Formula, Symmetry, System, Theory, Remark, Result
As dangling bond (back-bonded to two Ga and one In) near the Al2O3/In0.5Ga0.5As(110) interface, -, "1.1 Å into the In0.5Ga0.5As from interface 2, the lower (110) face of In0.5Ga0.5As against Al2O3, total charge -1, reaction: As-H + H in a bond of the channel → bare As + H2", HISS, one path at one site in one model; the bonds that change differ from those named; the reactants have a lower arrangement; the products have a lower arrangement; not checked against measurements, "reaction energy, ΔE -1.01 eV"
bare (100) facet of TiN, -, "band of the Mo-O stretch of O bonded to Mo and Ti (mixed with the Ti-O stretch of O bonded to Mo and Ti; the lower in wavenumber of 2 such; one mode per cell) at the reacting site after the step MoO2Cl2 → MoO2Cl* + Cl*, 1.2 nm² surface cell", DFT-PBEsol, such values missed their lab check in r2SCAN+rVV10; the product may have lower forms, harmonic wavenumber 722 1/cm
beta-Ga2O3, C2/m, "Bi on Ga's site, charge +1, spin 1/2, on the Ga site with 6 O at a mean 2.00 Å, about Cs symmetry, nucleus: O with 2 Ga at 1.86 to 1.97 Å and 1 Bi at 2.14 Å, 2.14 Å from the atom with the most spin, mean of 2 alike", DFT-HSE06, -, ¹⁷O HFC principal value Aii (lowest in magnitude) -39.7 MHz; principal component of A(¹⁷O) with the second-largest magnitude -40.1 MHz; ¹⁷O A-tensor eigenvalue of largest magnitude -121 MHz; core-polarisation term of the isotropic ¹⁷O HFCC 22.3 MHz
zinc-blende SiC, -, "point defect H_i, M_tot = 1 μ_B at q = 0, M_tot = 0 μ_B at q = -1, metastable state at q = 0", HISS, one charge is never the lowest (negative U); this method missed its lab check, (0/−) defect level above the top of the valence band 1.30 eV; (0/−) defect level below the bottom of the conduction band 1.45 eV
zinc-blende Si0.5Ge0.5, -, "Va_Si-Sb_Si pair, alloy with ordered site occupancy, spin-only moment 0 μ_B at charge state +1, 1 μ_B at charge state 0", DD-r2SCAN, the same atoms are lower as another defect; the spin is unsure, (+/0) defect level above the top of the valence band 0.22 eV; (+/0) defect level below the bottom of the conduction band 0.88 eV
"bare, unpassivated (110) InP", -, "surface In atom (bonded to 2 P, and to N of the adsorbate; 0.7 Å below the adsorbate-free surface's top heavy atom) beside reacted NF3 (split into N (on In and P), 2 × F (on P) and F (on In)), coverage = 0.68/nm2", PBEsol ΔSCF on r2SCAN+rVV10 geometries, "its lab check passed, but had no case like this; other products may be lower", In 3d5/2 relative binding energy (substrate line set to zero) 0.70 eV
Hf atom occupying an W site in amorphous W64B20N16, -, mean value over the sites sampled, RPBE on r2SCAN geometries, not checked against measurements; a learned potential made the glass; some hops end in hardly any well; only 2 sites gave a value; sites were chosen for an easy hop of the host's atom, migration barrier into a neighboring W vacancy 0.61 eV
amorphous 2:3:1 indium-gallium-zinc oxide, -, "O atom (bonded to 4 In; 3.87 Å from the defect) at interstitial H (charge +1; as a hydroxyl; nearest metals Ga at 2.5 Å, Ga at 2.6 Å, Ga at 2.6 Å, Zn at 2.7 Å and In at 2.8 Å)", DFT-r2SCAN, "not checked against measurements; a learned potential made the glass; without the cell's charged background, about 0.2 eV higher per unit of positive charge; with the core hole its sign may differ", initial-state ΔBE(O 1s) vs. the O mean in the defect-free film 0.35 eV; initial-state ΔBE(O 1s) vs. the same atom without the defect -0.01 eV
pristine (110) face of NiAl, -, "ordered monolayer of the phosphonic acid C2H7O3P (R-PO(OH)2 → RPO3H* + ½ H2, R = ethyl)", optB88-vdW on rev-vdW-DF2 geometries, this kind of calculation missed its lab check, coverage Γ with the lowest energy per adsorbed molecule (3.46 or 4.33) 4.33 molecules/nm²
gaseous Si(OCH3)(OH)3, -, -, ωB97X-D3(BJ), -, dipole moment 0.38 D
isolated sodium adatom supported on monolayer hexagonal BN, -, -, DFT-PBEsol, the same calculation in r2SCAN+rVV10 missed its lab check on metal adatoms, adsorption energy relative to the free atom (negative = bound) -0.054 eV
adsorbate-free monoclinic ZrO2(-111), -, "band of the symmetric N-C stretch of CH3 bonded to N (one mode per cell) at the reacting site after the step SiMe3(NMe2) → SiMe3* + NMe2*, 1.3 nm² surface cell", rev-vdW-DF2, not checked against measurements; the product may have lower forms, infrared intensity per cell for polarization perpendicular to the surface 46 km/mol
Mo3Si, Pm-3n, "dissolved Ru, rich limits set by the pure elements or spontaneous vacancies, ignoring other compounds", DFT-r2SCAN, this method missed its lab check; this route is in doubt, "Mo-rich equilibrium activation enthalpy of diffusion via V_Mo, with its most stable site as the zero of energy 4.82 eV; Q (V_Mo mechanism, equilibrium, Si-rich, from the most stable site) 4.38 eV"
α-cristobalite SiO2(101) with a single-silanol density of 4.9 nm⁻², -, "band of the symmetric O-C stretch of CH bonded to two O (mixed with the bend of CH bonded to two O; one mode per cell) at the reacting site after the step O-HfCl3* + HCOOH → O-HfCl2(O2CH)* + HCl (earlier: HfCl4 binds at O-H and loses Cl as HCl), 1.6 nm² surface cell", rev-vdW-DF2, such values missed their lab check in r2SCAN+rVV10; the product may have lower forms, harmonic wavenumber 1341 1/cm
hydroxylated α-Al2O3(0001) surface bearing 5.1 terminal OH and 5.1 bridging OH per nm², -, "reaction O-H* + ZrCl4 → O-ZrCl3* + HCl (first ligand exchange), cell area 1.37 nm²", rev-vdW-DF2//r2SCAN+rVV10, r2SCAN+rVV10 missed its lab check on barriers; other bonds change too, "activation energy from the adsorbed state 1.10 eV; overall Ea (max. rise from any state to a later state, incl. desorption) 1.19 eV"
H-occupied O vacancy in amorphous In-Si oxide with In:Si = 14:1, -, mean across sites, DD-PBE0, a learned potential made the glass; not checked against measurements; in r2SCAN it would probably ionise first at some sites, "min. single-hop energy barrier for hydroxyl formation from H bound to metal, charge state +1 1.07 eV; lowest elementary-step migration energy of metal-bound H to another metal, charge +1 1.49 eV"
the reaction CH3CCHC(CH3)O* → CH3CCHCCH3* + O* on Al-terminated Ni2Al3(10-11), -, -, harmonic transition-state theory on optB88-vdW//rev-vdW-DF2, the same calculation in rev-vdW-DF2 missed its lab check on barriers, "log₁₀ of the forward rate constant kf (s⁻¹) at 200 °C 11.0; log₁₀ of the forward rate constant kf (s⁻¹) at 300 °C 11.4; log₁₀ of the forward rate constant kf (s⁻¹) at 400 °C 11.6; log₁₀(k_−1/s⁻¹), reverse step, per site with θ = 1 for each reacting adsorbate, T = 300 °C -3.5"
bare Al(111) surface, -, "C atom (in C12H10Co2O6; bonded to H, C and 2 Co) of reacted dicobalt hexacarbonyl tert-butylacetylene (rearranged), coverage = 0.91/nm2", r2SCAN ΔSCF on r2SCAN+rVV10 geometries, "not checked against measurements; other products may be lower; a charge-transfer final state, so the main line may lie higher", "core-level C 1s binding-energy shift (relative to C bonded to H, C and 2 Co in gaseous CCTBA, after adding the adsorbate-free surface's work function) -2.08 eV; final-state (screening) part of the C 1s shift (relative to C bonded to H, C and 2 Co in gaseous CCTBA, after adding the adsorbate-free surface's work function) -1.85 eV"
non-crystalline Ga-Zn oxide of metal composition Ga:Zn = 1:1, -, "O atom (bonded to 1 Ga and 2 Zn; 3.40 Å from the defect) (the lower in coupling of 2 such) at an O vacancy holding one H (charge -1; as H on metal; the missing O was bonded to 1 Ga and 3 Zn; nearest metals Zn at 1.7 Å, Ga at 1.7 Å, Zn at 1.8 Å, Zn at 2.1 Å and Zn at 3.7 Å)", DFT-r2SCAN, such values missed their lab check; a learned potential made the glass; it may ionize in a larger cell; metals trap two of the electrons, NQCC C_Q for ¹⁷O 4.86 MHz; asymmetry ηQ of the quadrupole coupling tensor 0.75
TiN(001)–monoclinic HfO2(010)–TiN(001) sandwich structure, -, "O atom (bonded to 1 Al at 1.77 Å, 1 Hf at 1.99 Å and 1 Ti at 2.04 Å; bonded to the added Al; 2.0 Å into the monoclinic HfO2(010) from the electrode's outer plane) at Al on Hf's site (3.3 Å into the monoclinic HfO2(010) from the electrode's outer plane) in a stack", r2SCAN ΔSCF, "atoms' shifts narrowly missed their lab check; one small model of the interface; the stack has a lower, rebuilt form; the oxide's binding energies are probably too high", "O 1s BE (vs. EF, calibrated to one measured line) 530.75 eV"
bare Cu(100) surface, -, "Si atom (in H8NSi3; bonded to 2 H and N, and to 4 Cu of the surface) of reacted trisilylamine (split into H8NSi3 (on Cu) and H (on Cu)), coverage = 0.99/nm2", PBEsol ΔSCF on r2SCAN+rVV10 geometries, "its lab check passed, but had no case like this; other products may be lower", "Si 2p3/2 binding energy (referenced to the Fermi level, calibrated to one measured line) 100.41 eV"
"bare, unpassivated (111) Cu2O", -, "surface Cu atom (bonded to O, and to Cl of the adsorbate; 0.5 Å below the adsorbate-free surface's top heavy atom) beside reacted AlMe2Cl (split into CH3AlCl (on Cu and O) and CH3O (with O from the slab, with no bond to the surface)), coverage = 0.81/nm2", PBEsol ΔSCF on r2SCAN+rVV10 geometries, "its lab check passed, but had no case like this; another termination may be more stable; the surface is metastable, as it has a lower form; its calibration, in a metal, may not carry over; other products may be lower; less sure for a transition metal in a compound", "Cu 2p3/2 binding energy (referenced to the vacuum level of the adsorbate-free surface, calibrated to one measured line) 937.87 eV"
the aqueous cleavage of the Si-O bond of Si(OSiH3)(OH)F-OSiH3 (a cluster model of SiO2) by H3PO4 with H3O⁺, -, "3 further explicit waters, etchant at 1 mol/L, its parts already together, associative path", ωB97M-V/C-PCM//B3LYP-D4, this method missed its lab check, activation free energy at 25 °C (largest rise from the reactants or any earlier minimum) 86.4 kJ mol⁻¹; common logarithm of the transition-state theory (TST) rate per bond per second with 1 molar pre-associated etchant at 25 °C -2.3
t-phase HfO2 (P42/nmc) with 12.5% Y (cation-site basis) and 3.12% compensating O vacancies (O-site basis), -, "coherent with the (001) plane of the polar phase at -2% biaxial strain, in its own most stable orientation, one SQS supercell (Hf28Y4O62)", DFT (LDA), "not checked against measurements; the tetragonal cell is distorted, and is tetragonal only on average", ε∞ (mean) 5.06
clean rutile SnO2(110) slab, -, "ordered monolayer of the sulfonic acid C10H5F17O3S (R-SO3H → RSO3* + H*, R = 1H,1H,2H,2H-perfluorodecyl, H* on a surface anion), grafting density 2.33 molecules/nm², 1 per simulation cell", optB88-vdW on rev-vdW-DF2 geometries, not checked against measurements; sensitive to the slab's thickness, "ΔE_rxn per molecule (vs uncoated surface + gas, negative if favourable) -4.25 eV"
formation of SiH3SiH2SiH2* and H* from Si3H8* on the Co/Si-terminated CoSi(100) slab with CO preadsorbed at a surface density of 3.4 nm⁻², -, supercell area of 1.17 nm², harmonic transition-state theory on RPBE//rev-vdW-DF2, -, "log10 of the reactive uptake coefficient at 300 °C, excluding site blocking by the layer 0.0"
gaseous WF3Cl, -, name: chlorotrifluorotungsten, G0W0@ωB97X-D3(BJ)//ωB97X-D3(BJ), not checked against measurements; a ground state's spin is unsure, "BE of occupied level 1 (levels counted from the highest, degeneracies grouped) 9.1 eV; BE of occupied level 2 (levels counted from the highest, degeneracies grouped) 13.0 eV; BE of occupied level 3 (levels counted from the highest, degeneracies grouped) 13.3 eV; BE of occupied level 4 (levels counted from the highest, degeneracies grouped) 14.3 eV; BE of occupied level 5 (levels counted from the highest, degeneracies grouped) 15.4 eV; BE of occupied level 6 (levels counted from the highest, degeneracies grouped) 16.1 eV"
gas-phase ligand exchange V(N(CH3)2)4 + AlCl3 → V(N(CH3)2)3Cl + Al(N(CH3)2)Cl2, -, -, collision theory for hard spheres 5 Å across, "not checked against measurements; no saddle was found, and the real rate may be far lower; the pair may be trapped as a complex", log10 of an upper bound on the high-pressure-limit rate coefficient in cm³ molecule⁻¹ s⁻¹ at 100 °C -9.6; log10 of an upper bound on the high-pressure-limit rate coefficient in cm³ molecule⁻¹ s⁻¹ at 200 °C -9.6; log10 of an upper bound on the high-pressure-limit rate coefficient in cm³ molecule⁻¹ s⁻¹ at 300 °C -9.5; log10 of an upper bound on the high-pressure-limit rate coefficient in cm³ molecule⁻¹ s⁻¹ at 400 °C -9.5
o-Hf0.5Zr0.5O2(100) on a-Al2O3, -, "interstitial O (charge -2; 3.4 Å into the amorphous Al2O3 from the interface; nearest its centre are O at 0.0 Å, Al at 1.8 Å and Al at 1.8 Å) in a stack", PBEsol on HSE06 geometries, atoms' shifts narrowly missed their lab check; one small model of the interface; the alloy is an ordered stand-in; includes a wider rearrangement of the stack; a lower structure may be missing, "defect-induced O 1s core-level binding-energy shift without final-state effects, for an individual atom 2.8 Å from the defect centre -0.53 eV; defect-induced Al 2p core-level binding-energy shift without final-state effects, for an individual atom 2.9 Å from the defect centre -0.03 eV; defect-induced initial-state O 1s binding-energy shift for one atom 3.0 Å from the defect center (lower-valued of 2 site types at that distance) -0.69 eV; initial-state contribution to the defect-induced O 1s binding-energy shift ΔEB of an individual atom 3.0 Å from the defect center (algebraically higher of 2 distinct shifts at that distance) -0.32 eV; defect-induced initial-state O 1s binding-energy shift for one atom 3.1 Å from the defect center (lower-valued of 2 site types at that distance) -0.57 eV; initial-state contribution to the defect-induced O 1s binding-energy shift ΔEB of an individual atom 3.1 Å from the defect center (algebraically higher of 2 distinct shifts at that distance) -0.31 eV"
ordered AlSb0.125As0.875, F-43m, "point defect In_Al, ordered alloy, 16e site, 4 As neighbours at a mean 2.48 Å, pure elements as reservoirs", DFT-HSE06, not checked against measurements, "formation energy (EF = Eg/2) 0.51 eV; ground-state defect charge for EF − EV = Eg/2 0.00 e; formation energy (charge 0, Fermi level at VBM) 0.51 eV"
O3 adsorbed on Ir(111) precovered with 7.8 Cl per nm², -, 1.03 nm² cell, rev-vdW-DF2, "an adsorbed state may be short-lived; only a state on top of the layer, and a chemisorbed one may have been missed; it may split as it lands; the search may have missed a lower arrangement of the layer", Bader charge on the adsorbate (net) -0.14 e; adsorption-induced work function shift Δφ 0.14 eV; largest harmonic frequency of the adsorbed species 1097 1/cm
bare GaN(10-10), -, "band of the umbrella of CH3 bonded to Si (3 modes per cell) at the reacting site after the step SiMe3(NMe2) → SiMe3* + NMe2*, 1.0 nm² cell", DFT-PBEsol, the product may have lower forms, intensity-weighted band centre (harmonic) 1192 1/cm